We ran PET-OMat-S (machine-learned potential) on Nb₂W₂As₃P₅ [Cm, monoclinic] (+2% strain along the [010] axis, no transverse cell relaxation) and found that its ΔE vs. the undeformed cell is 4.665 meV per atom and its stress along the uniaxial loading direction (positive for tension) is 4.309 GPa.